Simulation summary

Calculations on a neutral Nb-on-Sn antisite in Nb5SnGe2 (Fmmm) (periodic cell with 32 atoms) with PBEsol+DMFT yield a largest screened d-shell local moment in the paramagnetic phase of 0.129 Bohr magnetons and a maximum equal-time d-shell moment of 1.741 Bohr magnetons. Calculations on MnRuIr4 (P2/m) with PBEsol+DMFT yield a largest screened d-shell local moment in the paramagnetic phase of 1.850 Bohr magnetons, a maximum equal-time d-shell moment of 2.671 Bohr magnetons and a QP mass enhancement of 2.216.